We ran r2SCAN+U and HSE06 on vanadium molybdenum oxide (V$_{4}$Mo$_{2}$O$_{13}$) (space group P1, no. 1) (remark: signs depend on the cell's orientation) and found that its piezoelectric strain coefficient (d21) is 0.3 pC/N, its piezoelectric strain coefficient (d22) is -1.4 pC/N, its piezoelectric strain coefficient (d23) is 0.4 pC/N, its piezoelectric strain coefficient (d24) is 0.4 pC/N, its piezoelectric strain coefficient (d25) is 0.3 pC/N and its piezoelectric strain coefficient (d26) is -1.8 pC/N.
When Ge1 In2 Li2 S6 (space group Cc, no. 9) is calculated with DFT-r2SCAN (remark: signs depend on the cell's orientation), the piezoelectric strain coefficient (d31) is 1.6 pC/N, the piezoelectric strain coefficient (d32) is 2.3 pC/N, the piezoelectric strain coefficient (d33) is -4.8 pC/N and the piezoelectric strain coefficient (d35) is -2.4 pC/N.
We ran r2SCAN+rVV10 and r2SCAN on InGa2As3 (space group Cc) (remark: signs depend on the cell's orientation) and found that its piezoelectric strain coefficient (d11) is -1.1 pC/N, its piezoelectric strain coefficient (d12) is 1.1 pC/N, its piezoelectric strain coefficient (d13) is 0.0 pC/N, its piezoelectric strain coefficient (d15) is -1.9 pC/N, its piezoelectric strain coefficient (d24) is -1.7 pC/N and its piezoelectric strain coefficient (d26) is 2.2 pC/N.
We ran DFT-r2SCAN on Bi2NbO5F (space group Pca21) (remark: signs depend on the cell's orientation) and found that its piezoelectric strain coefficient (d15) is -147 pC/N, its piezoelectric strain coefficient (d24) is 12.2 pC/N, its piezoelectric strain coefficient (d31) is -27.1 pC/N, its piezoelectric strain coefficient (d32) is -2.8 pC/N and its piezoelectric strain coefficient (d33) is -35.9 pC/N.
When ordered Mg$_{0.125}$Zn$_{0.875}$O (space group P3m1, no. 156) is calculated with DFT-r2SCAN (remark: signs depend on the cell's orientation), the piezoelectric strain coefficient (d15) is -12.4 pC/N, the piezoelectric strain coefficient (d22) is 0.2 pC/N, the piezoelectric strain coefficient (d31) is -6.0 pC/N and the piezoelectric strain coefficient (d33) is 12.4 pC/N.
We ran DFT-r2SCAN on MgNb4O10 (space group P1) (remark: signs depend on the cell's orientation) and found that its piezoelectric strain coefficient (d31) is 1.1 pC/N, its piezoelectric strain coefficient (d32) is 1.2 pC/N, its piezoelectric strain coefficient (d33) is -3.2 pC/N, its piezoelectric strain coefficient (d34) is 0.8 pC/N, its piezoelectric strain coefficient (d35) is 3.2 pC/N and its piezoelectric strain coefficient (d36) is 3.2 pC/N.
We ran r2SCAN+rVV10 and r2SCAN on As1 Ba4 Bi1 O1 (space group I4mm, no. 107) (remark: signs depend on the cell's orientation) and found that its piezoelectric strain coefficient (d15) is 4.7 pC/N, its piezoelectric strain coefficient (d31) is -1.9 pC/N and its piezoelectric strain coefficient (d33) is 6.1 pC/N.
When B1 N4 P1 Si1 (space group R3, no. 146) is calculated with DFT-r2SCAN (remark: signs depend on the cell's orientation), the piezoelectric strain coefficient (d11) is -0.4 pC/N, the piezoelectric strain coefficient (d14) is -2.5 pC/N, the piezoelectric strain coefficient (d15) is 2.1 pC/N, the piezoelectric strain coefficient (d22) is 0.1 pC/N, the piezoelectric strain coefficient (d31) is 0.3 pC/N and the piezoelectric strain coefficient (d33) is -0.3 pC/N.
We ran r2SCAN and HSE06 on CuP3O9 (space group Cc) (remark: signs depend on the cell's orientation) and found that its piezoelectric strain coefficient (d11) is 1.3 pC/N, its piezoelectric strain coefficient (d12) is -0.9 pC/N, its piezoelectric strain coefficient (d13) is 0.5 pC/N, its piezoelectric strain coefficient (d15) is 0.0 pC/N, its piezoelectric strain coefficient (d24) is -1.6 pC/N and its piezoelectric strain coefficient (d26) is 0.9 pC/N.
When Eu4OBr6 (space group P63mc) is calculated with r2SCAN+rVV10 and HSE06 (remark: signs depend on the cell's orientation), the piezoelectric strain coefficient (d15) is 1.4 pC/N, the piezoelectric strain coefficient (d31) is 1.8 pC/N and the piezoelectric strain coefficient (d33) is -4.6 pC/N.
We ran DFT-r2SCAN on monoclinic lanthanum dititanate (remark: signs depend on the cell's orientation) and found that its piezoelectric strain coefficient (d34) is -3.9 pC/N and its piezoelectric strain coefficient (d36) is -0.6 pC/N.
When Er1 P2 Se6 Tl1 (space group P2$_{1}$, no. 4) is calculated with r2SCAN+rVV10 and r2SCAN (remark: signs depend on the cell's orientation), the piezoelectric strain coefficient (d14) is 4.2 pC/N, the piezoelectric strain coefficient (d16) is -4.2 pC/N, the piezoelectric strain coefficient (d21) is -0.9 pC/N, the piezoelectric strain coefficient (d22) is -2.3 pC/N, the piezoelectric strain coefficient (d23) is 0.4 pC/N and the piezoelectric strain coefficient (d25) is 7.6 pC/N.
When In2 S2 Se2 Zn1 (space group P1, no. 1) is calculated with r2SCAN+rVV10 and r2SCAN (remark: signs depend on the cell's orientation), the piezoelectric strain coefficient (d11) is -1.5 pC/N, the piezoelectric strain coefficient (d12) is 0.8 pC/N, the piezoelectric strain coefficient (d13) is 0.5 pC/N, the piezoelectric strain coefficient (d14) is 7.2 pC/N, the piezoelectric strain coefficient (d15) is -2.3 pC/N and the piezoelectric strain coefficient (d16) is 0.3 pC/N.
When BGGSe (BaGa$_{2}$GeSe$_{6}$) (space group P1, no. 1) is calculated with r2SCAN+rVV10 and r2SCAN (remark: signs depend on the cell's orientation), the piezoelectric strain coefficient (d21) is 1.7 pC/N, the piezoelectric strain coefficient (d22) is -6.3 pC/N, the piezoelectric strain coefficient (d23) is 1.3 pC/N, the piezoelectric strain coefficient (d24) is -0.2 pC/N, the piezoelectric strain coefficient (d25) is -16.3 pC/N and the piezoelectric strain coefficient (d26) is -8.0 pC/N.
When zinc beryllium selenide (ZnBeSe$_{2}$) (space group Cm, no. 8) is calculated with DFT-r2SCAN (remark: signs depend on the cell's orientation), the piezoelectric strain coefficient (d11) is -0.7 pC/N, the piezoelectric strain coefficient (d12) is 0.3 pC/N, the piezoelectric strain coefficient (d13) is 0.5 pC/N, the piezoelectric strain coefficient (d15) is -0.6 pC/N, the piezoelectric strain coefficient (d24) is 2.1 pC/N and the piezoelectric strain coefficient (d26) is 1.4 pC/N.
When SrNbAsO6 (space group P312) is calculated with DFT-r2SCAN (remark: signs depend on the cell's orientation), the piezoelectric strain coefficient (d14) is -7.7 pC/N and the piezoelectric strain coefficient (d22) is 3.1 pC/N.